Simulation summary

[r²SCAN] Zn segregated to the coincidence interface between W(001) and TiN(001), lowest-energy site, one solute atom per 0.80 nm², 8:9 surface unit cell match, twist angle 45°, TiN strain -0.2% and -0.2% (remark: an idealized interface, with no sites tried inside the TiN): closest Zn-Ti separation at the solute atom = 2.55 Å, closest Zn-W separation at the solute atom = 2.57 Å, closest Zn-N separation at the solute atom = 3.12 Å, Bader charge of the zinc solute = -0.38 e, V_Vor(Zn solute) = 15.6 Å³